Computed values

clean m-HfO2(-111), F atom (bonded to Hf of the surface) of reacted TaF5 (split into F4Ta (on Hf and O) and F (on Hf)), coverage 0.76 per nm² by r2SCAN ΔSCF on r2SCAN+rVV10 geometries (remark: not checked against measurements; other products may be lower) → F 1s chemical shift referenced to gas-phase TaF5, mean of 5 F bonded to Ta -3.91 eV, ΔBE_i(F 1s) vs. gas-phase TaF5 (F bonded to Ta), mean over 5 such atoms -2.37 eV, final-state (screening) contribution to the F 1s binding-energy shift relative to F bonded to Ta in gaseous TaF5, averaged over 5 such atoms -1.54 eV
H:Si0.5Ge0.5(100)-(2×1) with both atoms of every dimer singly H-terminated, C atom (in C5H3F6O2; bonded to 3 F and C; one of 2 alike) of reacted hexafluoroacetylacetone (enol) (turned into C5H3F6O2 (with H from the slab, on Si)), coverage 0.82 per nm² by PBEsol ΔSCF on r2SCAN+rVV10 geometries (remark: not checked against measurements; one random arrangement of the alloy; other products may be lower) → C 1s binding energy shift referenced to gas-phase 1,1,1,5,5,5-hexafluoro-2,4-pentanedione (C bonded to 3 F and C), mean over 2 such atoms -1.93 eV
all-amorphous HfO2-on-InGaZn4O7 stack, Ga atom (bonded to 3 O at 1.85 to 1.88 Å and 1 N at 1.96 Å; bonded to the added N; 0.3 Å into the amorphous InGaZn4O7 from the interface) at an O vacancy with added N (charge +2; spin moment 1 μB; 0.6 Å into the amorphous HfO2 from the interface) in a stack by HSE06 (remark: one small model of the interface; includes a wider rearrangement of the stack) → ground-state intrinsic atomic orbital charge q_IAO of Ga 0.88 e
amorphous SiO2 with 4.1 F/nm², ligand transfer F* + BBr3 → Br* + BFBr2, which hands Br to a top Si atom (originally bonded to 3 O and 1 F), 1.45 nm² cell by transition-state theory on RPBE//r2SCAN+rVV10 (remark: r2SCAN+rVV10 missed its lab check on barriers; one patch of a glass that a learned potential made; the surface is metastable, as it has a lower form) → base-10 logarithm of the forward rate per unoccupied site in s⁻¹, from the gas at 1 Torr, 150 °C -22.1, base-10 logarithm of the forward rate per unoccupied site in s⁻¹, from the gas at 1 Torr, 250 °C -17.8, base-10 logarithm of the forward rate per unoccupied site in s⁻¹, from the gas at 1 Torr, 350 °C -14.9
amorphous Ga2O3, O atom (bonded to 3 Ga; 3.54 Å from the defect) at an O vacancy holding one H (charge -1; as H on metal; the missing O was bonded to 3 Ga; nearest metals Ga at 1.4 Å, Ga at 1.7 Å, Ga at 2.1 Å, Ga at 3.1 Å and Ga at 3.5 Å) by HSE06 on r2SCAN geometries (remark: such values missed their lab check; a learned potential made the glass; metals trap two of the electrons) → NQCC C_Q for ¹⁷O 5.44 MHz
octafluorocyclobutane adsorbed on Si(100)-(2×1), with one NH2 and one H on each dimer, and every NH2 on the same side of the row, coverage 0.85 per nm², intact by HSE06-D3//r2SCAN+rVV10 (remark: not checked against measurements) → binding energy to the surface (negative if bound) -0.24 eV
O-deficient monoclinic Hf0.5Zr0.5O2 (P21/c) with 1.56% of O sites vacant and uncompensated, clamped to the polar phase's (111) plane at 0% biaxial strain, in its own lowest orientation, one quasi-random Hf16Zr16O63 cell by HSE06 on r2SCAN+rVV10 geometries (remark: not checked against measurements; the monoclinic phase is strongly distorted) → highest occupied electronic level measured from that of the polar Pca2_1 film, with energies lined up at the anions 0.06 eV, E_CBM − E_CBM(polar Pca21 film), aligned at the anions 0.07 eV
reaction Mo(CH2CHCH2)Cp(CO)2* → Mo(CH2CHCH2)(CO)2* + (Cp)* on Mo(110) precovered with 1.1 (Cp) per nm², 1.75 nm² cell by rev-vdW-DF2 (remark: this method missed its lab check on clean surfaces' barriers; it may split as it lands; the saddle has no imaginary mode on a rigid slab; a lower path may have been missed; DFT didn't follow the whole path) → Ea from the adsorbed reactant 1.95 eV
2H-MoTe2 (P63/mmc) with a substitutional Sb_Te density of 2.6×10²⁰ cm⁻³ (1% of the Te sublattice), bulk layered crystal, periodic array of neutral dopants, at the undoped r2SCAN+rVV10 lattice, no spin-orbit coupling by r2SCAN on r2SCAN+rVV10 geometries (remark: the same calculation in HSE06 missed its lab check) → rigid-band m*_opt of the dopant-free host at matched hole concentration 1.30 m0, unscreened plasma frequency ħω_p (rigid-band model of the undoped host, same hole density) 0.524 eV
p(2×2) asymmetric-dimer phase of bare Ge(100), band of the Mo-Cl stretch of Cl bonded to Mo (one mode per cell) at the reacting site before the step MoO2Cl* → MoO2* + Cl* (earlier: MoO2Cl2 dissociates at its bond to Cl), 1.3 nm² cell by GGA-PBEsol → harmonic frequency 405 1/cm
Ni/Si-terminated NiSi(111) precovered with 1.9 (EtCp) per nm², with H2 adsorbed, 1.54 nm² cell by rev-vdW-DF2 (remark: this method missed its lab check on clean surfaces) → ΔE_ads (negative for stable adsorption) -0.09 eV
reaction AlH2(EtCp)* → AlH(EtCp)* + H* on Al/Ru-terminated RuAl(110) by RPBE//rev-vdW-DF2 (remark: an adsorbate's ring lies on the surface, and has nearly left its metal; the top lies below the separated reactants or products) → Ea from the adsorbed reactant 0.06 eV
Ru at the Σ9 (221)[1-10] symmetric tilt grain boundary in fcc Ir, substituting for Ir 3.7 Å from the boundary plane, one solute atom per 0.89 nm² by r²SCAN (remark: this method missed its lab check) → impurity segregation energy with respect to the substitutional position in bulk Ir (negative = attractive) -0.06 eV
amorphous Ga-Zn oxide (Ga:Zn = 5:1), Ga atom (bonded to 5 O; 3.86 Å from the defect) at interstitial H (charge -1; as H on metal; nearest metals Ga at 1.6 Å, Zn at 2.0 Å, Ga at 3.1 Å, Zn at 3.1 Å and Zn at 3.2 Å) by LAK on r2SCAN geometries (remark: such values missed their lab check; a learned potential made the glass; usually not the lowest form at this charge; includes a lasting rearrangement of the glass) → gallium-71 quadrupolar coupling C_Q 12.1 MHz
interstitial hydrogen near the interface between Si3N4 and Si(111), 3.1 Å into the amorphous Si3N4 from interface 2, bonded to 2 Si at charge +1, bonded to 1 Si at charge -1 by TASK (remark: one site in one model; a metastable level in HSE06; the H stays a proton, with its electrons on the stack's own atoms; not converged with the cell's size; its depth differs with its charge; the same calculation in HSE06 missed its lab check) → (0/-1) charge transition level above the Si VBM 0.30 eV
polar orthorhombic (Pca21) HfO2 with Sr on 3.12% of the cation sites, compensating vacancies on 1.56% of the O sites and uncompensated vacancies on 3.12% of the O sites, stress-free, one quasi-random Hf31SrO61 cell, single domain, axis 1 the long one and 3 along the polarization as counted from fluorite by GGA-PBEsol (remark: not checked against measurements) → e33 piezoelectric coefficient -1.47 C/m², e31 piezoelectric coefficient -1.27 C/m², e32 piezoelectric coefficient -1.36 C/m², e15 piezoelectric coefficient -0.20 C/m², e24 piezoelectric coefficient 0.58 C/m²
(10-10)-oriented β-phase Si3N4 with 3 Br in place of each of 0.8 N atoms per nm² of its originally bare surface, reaction N(surface) + 3 HBr(g) → 3 Br(surface) + NH3(g), 1.32 nm² cell by r2SCAN+rVV10 (remark: not checked against measurements; a rebuilt layer, which a real surface needn't reach) → average reaction energy from zero to this coverage -7.11 eV
AlAs (space group F-43m) doped with 3.4×10²⁰ cm⁻³ Te occupying 1.56% of the As sublattice, periodic array of neutral dopants, at the undoped r2SCAN lattice, no spin-orbit coupling by r²SCAN (remark: not checked against measurements) → change in energy on doping of the lowest level arising from the conduction band edge splitting -0.089 eV, Bloch spectral weight of the lowest-lying level of the split CB edge 33 %, conduction band edge shift ΔEc on doping (second-lowest split level) 0.000 eV, unfolding weight of the second CBM sublevel in order of increasing energy 67 %
HZO (Pc, monoclinic), nearest-neighbor Sc_Hf–H_i pair, net spin 1 μB at charge -1 and 0 μB at charge -2 by HISS (remark: one charge is never the lowest (negative U); such values missed their lab check) → reorganization energy in charge state -1, from the optimized geometry of charge state -2 2.44 eV
bare Cu(111), Co atom (in C6H5CoO; bonded to 6 C, and to 3 Cu of the surface) of the adsorbed product of the step CoCp(CO)2 → Co(C5H5)(CO)* + CO*, coverage 1.14 per nm² by RPBE ΔSCF on r2SCAN+rVV10 geometries (remark: not checked against measurements; not fully relaxed in its magnetic state; the product may have lower forms; less sure for a transition metal in a compound) → core-level Co 2p3/2 binding-energy shift (relative to Co bonded to 7 C in gaseous CoCp(CO)2, after adding the adsorbate-free surface's work function) -3.15 eV
amorphous InGaZnO4 of low density (5.53 g/cm³), O atom (neighbours Ga at 2.00 Å (which has 5 O), In at 2.11 Å (4 O), Zn at 2.14 Å (4 O), In at 2.26 Å (5 O); 2.76 Å from the defect) at an O vacancy (charge +2; the missing O was bonded to 2 In, 1 Ga and 1 Zn; nearest metals Ga at 2.0 Å, Zn at 2.0 Å, In at 2.2 Å, In at 2.7 Å and In at 2.8 Å), 1 eV broadening, energy scale calibrated to ZnO's measured peak by r2SCAN with half a core hole (remark: such values missed their lab check; a learned potential made the glass) → O K-edge absorption threshold (taken at a cross-section of 0.25 Mb) 531.26 eV, spectral centroid Ec of the oxygen K-edge absorption in the range 528 to 548 eV 538.38 eV, E_peak (O K-edge XAS, peak 1 of 4) 533.7 eV, O K-edge photoabsorption peak location (no. 2 of 4) 536.1 eV, O K-edge photoabsorption peak location (no. 3 of 4) 538.1 eV, O K-edge XANES peak energy (peak 4 of 4) 542.4 eV
the reaction CH3OH* → CH2OH* + H* on Ru(0001) precovered with 1.9 (MeCp) per nm², 1.59 nm² cell by harmonic transition-state theory on rev-vdW-DF2 (remark: this method missed its lab check on clean surfaces' barriers) → log₁₀ of the forward rate constant kf (s⁻¹) at 200 °C 6.7, log₁₀ of the forward rate constant kf (s⁻¹) at 300 °C 7.6, log₁₀ of the forward rate constant kf (s⁻¹) at 400 °C 8.2, log10 of the reverse rate constant in s⁻¹ at 300 °C, per site at unit coverages 4.4
hydroxylated α-Al2O3(0001), with 15.3 bridging OH per nm², band of the symmetric C-H stretch of CH3 bonded to Si (3 modes per cell) at the reacting site before the step O-SiMe3* + AlMe3 → O-AlMe2* + SiMe4 (earlier: SiMe3(NMe2) binds at O-H and loses NMe2 as HNMe2), 1.4 nm² cell by r2SCAN+rVV10 (remark: not checked against measurements) → IR intensity per cell with the field normal to the surface 2.7 km/mol
amorphous In-Zn-O with In:Zn = 2:1, O atom (neighbours In at 2.14 Å (which has 5 O), In at 2.19 Å (5 O), In at 2.31 Å (4 O), In at 2.54 Å (6 O); 2.1 Å from the defect) at an O vacancy (charge 0; the missing O was bonded to 3 In; nearest metals In at 1.9 Å, In at 2.0 Å, In at 2.5 Å, Zn at 3.0 Å and Zn at 3.1 Å), 1 eV broadening, energy scale calibrated to ZnO's measured peak by LAK with a full core hole on r2SCAN geometries (remark: such values missed their lab check; a learned potential made the glass) → O K-edge absorption threshold (taken at a cross-section of 0.25 Mb) 530.78 eV, spectral centroid Ec of the oxygen K-edge absorption in the range 528 to 548 eV 537.82 eV, E_peak (O K-edge XAS, peak 1 of 3) 532.2 eV, O K-edge photoabsorption peak location (no. 2 of 3) 537.5 eV, O K-edge photoabsorption peak location (no. 3 of 3) 543.2 eV